Computed values

* TaMoS$_4$ (Pm), -1.2% biaxial strain in the (001) plane: PBE+D3(BJ) electronic density of states near the Fermi level (within about 0.2 eV) 0.458 states/eV per atom, E$_{strain}$ 4.664 meV atom⁻¹, average in-plane normal stress (+ tensile, − compressive) -3.295 GPa
* HfTa$_4$C$_5$ (C2/m), -0.8% uniaxial strain along [010]: DFT (PBEsol) electronic density of states near the Fermi level (within about 0.2 eV) 0.269 states/eV per atom, E$_{strain}$ 1.186 meV atom⁻¹, stress along the uniaxial loading direction (positive for tension) -4.224 GPa
* InCuH$_2$O$_2$ (P$\bar{4}$m2), at 6 GPa: BLYP (remark: doubtful) electronic density of states near the Fermi level (within about 0.2 eV) 0.109 states/eV per atom
* NbWSSe$_3$ (P3m1), -2% biaxial strain in the (0001) plane: GFN1-xTB (tight binding) electronic density of states near the Fermi level (within about 0.2 eV) 0.817 states/eV per atom, E$_{strain}$ 6.550 meV atom⁻¹, average in-plane normal stress (+ tensile, − compressive) -2.866 GPa
* In$_2$Ga$_2$As$_3$F$_3$ (R3), on the lattice of In2Ga2P3F3: r2SCAN meta-GGA electronic density of states near the Fermi level (within about 0.2 eV) 0.195 states/eV per atom
* CuAg2Sn (Fm-3m), on the lattice of LiAg2Sn: rVV10 electronic density of states near the Fermi level (within about 0.2 eV) 0.245 states/eV per atom, mean Fermi velocity ⟨v$_F$⟩ 10.83 10⁵ m/s
* ordered Co$_2$Hf$_{0.5}$Zr$_{0.5}$Si$_2$ (Cmmm): r2SCAN meta-GGA electronic density of states near the Fermi level (within about 0.2 eV) 0.457 states/eV per atom
* WReO6 (P4/mmm), +3.6% shear strain between [001] and [100]: DFT (PBEsol) electronic density of states near the Fermi level (within about 0.2 eV) 0.170 states/eV per atom
* La$_2$IrAuSi$_2$ (Imm2), +3% uniaxial strain along [100]: r2SCAN+rVV10 electronic density of states near the Fermi level (within about 0.2 eV) 0.617 states/eV per atom
* PdNiSi$_2$ (Pmn2$_1$), +1% uniaxial strain along [001]: r2SCAN meta-GGA (remark: doubtful) electronic density of states near the Fermi level (within about 0.2 eV) 0.235 states/eV per atom
* RuNiGe$_2$ (Pmc2$_1$), +2.4% biaxial strain in the (001) plane: DFT (PBEsol) electronic density of states near the Fermi level (within about 0.2 eV) 0.282 states/eV per atom, E$_{strain}$ 12.09 meV atom⁻¹, average in-plane normal stress (+ tensile, − compressive) 5.825 GPa
* HfSnP2I2 (Pm): r2SCAN+rVV10 electronic density of states near the Fermi level (within about 0.2 eV) 0.255 states/eV per atom